Calculated properties

Compound; Symmetry; experiment; Theory; Result
Sc6TcO12; R-3; -; r2SCAN meta-GGA; theoretical direct gap E_g^dir 0.52 eV
scandium zirconium nitride (ScZr3N5); #12; -; r2SCAN+rVV10; theoretical direct gap E_g^dir 0.77 eV
calcium chromium antimonide (CaCrSb); #62; -; HSE06 hybrid DFT; theoretical direct gap E_g^dir 0.59 eV
Ba2F2Te; #139; -; HSE06 hybrid DFT; "theoretical direct gap E_g^dir 3.22 eV; theoretical band-gap energy (incl. SOC) 2.93 eV"
strontium indium ruthenium oxide (SrInRuO5); #14; -; r2SCAN meta-GGA; theoretical direct gap E_g^dir 1.20 eV
platinum molybdenum oxide (Pt2MoO7); #5; -; HSE06 hybrid DFT; theoretical direct gap E_g^dir 1.22 eV
scandium indium selenide (ScIn3Se6); #12; -; r2SCAN+rVV10; theoretical direct gap E_g^dir 1.15 eV
O13Si4V4; #2; -; r2SCAN+U; theoretical direct gap E_g^dir 0.21 eV
strontium iridium oxide (Sr3IrO5); #15; -; r2SCAN meta-GGA; theoretical direct gap E_g^dir 0.34 eV
BrClGd; #186; -; HSE06 hybrid DFT; theoretical direct gap E_g^dir 1.65 eV
manganese iron fluoride (MnFeF6); #15; -; r2SCAN+U; theoretical direct gap E_g^dir 1.28 eV
Ba5Ru2O9(O2); C2/c; -; HSE06 hybrid DFT; theoretical direct gap E_g^dir 2.71 eV
Cd6Se5Te; #25; -; HSE06 hybrid DFT; "theoretical direct gap E_g^dir 1.22 eV; theoretical band-gap energy (incl. SOC) 1.11 eV"
bismuth aluminum ruthenium telluride (BiAlRuTe5); #62; -; r2SCAN+rVV10; theoretical direct gap E_g^dir 0.93 eV
B2CoCuO5; #2; -; r2SCAN+U; theoretical direct gap E_g^dir 1.08 eV
SnN2O6; P21/m; -; r2SCAN+rVV10; theoretical direct gap E_g^dir 2.25 eV
B2S3; C2; -; HSE06 hybrid DFT; theoretical direct gap E_g^dir 3.30 eV
iron oxide (Fe3O4); #148; Fe3O4 (magnetite, Fd-3m): density = 5.175 g/cm³; HSE06 hybrid DFT; "theoretical direct gap E_g^dir 2.42 eV; density 3.97 g cm⁻³; energy above the convex hull of competing phases 38 meV/atom"
H5In2O10Tl3; #31; -; HSE06 hybrid DFT; "theoretical direct gap E_g^dir 1.93 eV; theoretical band-gap energy (incl. SOC) 1.91 eV"
B2Be2O5; #46; -; HSE06 hybrid DFT; theoretical direct gap E_g^dir 7.45 eV
rubidium copper cobalt oxide (RbCuCoO2); #4; -; r2SCAN+U; theoretical direct gap E_g^dir 1.03 eV
Al3C2N; #166; -; r2SCAN meta-GGA; theoretical direct gap E_g^dir 2.00 eV
rubidium beryllium antimonide (RbBeSb); #198; -; r2SCAN meta-GGA; theoretical direct gap E_g^dir 1.20 eV
Sc2CHF; P-3m1; -; HSE06 hybrid DFT; theoretical direct gap E_g^dir 1.96 eV